ZnSe, interstitial Ge diffusion, q = 0; r2SCAN (remark: this method missed its lab check); three-dimensional diffusion barrier 0.57 eV
Sr2.238Ca0.762SnO in Pm-3m, cubic, random mixed crystal; r²SCAN+rVV10; average Sr–O nearest-neighbor distance 2.55 Å; average Ca–O nearest-neighbor distance 2.44 Å
SrCu(OH)4·H2O in P2/c, monoclinic, (100) surface, terminated by a half-occupied layer of O over H and H, from the bulk band edges; HSE06; EA 1.85 eV
ZrTl2SeS2 in P21/m, monoclinic; r²SCAN+rVV10; calculated band-gap energy 0.82 eV
MgTa2O6 in P42/mnm, Cl on O's site, site 4f at 0.31 0.31 0; HSE06 (remark: further charges may be stable); trap level Et − Ev (+/-) 4.38 eV; trap depth Ec − Et (+/-) 0.02 eV
Ga2ZnSiAs4 in I-42m, tetragonal, Li-for-Zn substitution (Li_Zn); r²SCAN with HSE06 band edges; trap level Et − Ev (0/-) 0.02 eV; trap depth Ec − Et (0/-) 1.66 eV
Mo, (110) surface, terminated by Mo over Mo; r2SCAN; surface energy per unit area 3.04 J/m2; vs observed: Mo (bcc, Im-3m): mean surface energy 2.2 J/m²
Pb4Rb2O7 in P-1, triclinic, (001) surface, terminated by Pb over Pb and O; r2SCAN; filled surface-state position with respect to the VB maximum 0.71 eV; azimuthally averaged tensile surface stress -0.2 N/m
β-Ga2O3 in C2/m, monoclinic, N-Ga pair (N_O–Ga_i); HSE06; net spin magnetic moment ms at defect charge +2 0 Bohr magnetons; net spin magnetic moment ms at defect charge 0 0 Bohr magnetons
SrCo(CO3)2 in P-1, (011) surface, ending in O over O and C, from the bulk band edges; HSE06; EA 1.73 eV
TaZn2N3 in Cmc21, orthorhombic, Ta-on-Zn antisite (Ta_Zn); r²SCAN with HSE06 band edges; trap level Et − Ev (0/-) 3.35 eV; trap depth Ec − Et (0/-) 0.14 eV
Ni2LuO4 in Fd-3m, cubic, (111) surface, terminated by a half-occupied layer of O over Lu and, on the other side, terminated by a half-occupied layer of O over O; r2SCAN; surface energy γ̄ (mean of top and bottom surfaces) 1.57 J/m2; average of the principal surface stresses (mean of both faces, tension positive) 0.5 N/m